DFT results

zincblende gallium arsenide in F-43m, B_{Ga}–Sn_{Ga} center, defect charge +1, Cs point symmetry by r²SCAN -> mean distance from B to 4 As neighbours (for the defect's B, 64-site cell, one k-point) 2.172 Å, net spin moment 0 μB